According to r²SCAN on HSE06 geometries, the (Zn<sub>Si</sub>–Zn<sub>Si</sub>) defect complex in Si (charge -1, spin 1/2, about C2h symmetry, nucleus: Si with 4 Si at 2.34 to 2.36 Å, 2.34 Å from the atom with the most spin, mean of 4 alike) (remark: probably depends on the cell's size) has a net spin within the atom's Voronoi cell of 0.014 electrons.

At the r²SCAN on HSE06 geometries level, F on C's site in 3C-SiC (F-43m) (3C polytype, charge +2, spin 1/2, about C3v symmetry, nucleus: C with 4 Si at 1.88 to 1.89 Å, 3.57 Å from the atom with the most spin, mean of 3 alike) (remark: probably depends on the cell's size) shows a net spin within the atom's Voronoi cell of 0.002 electrons.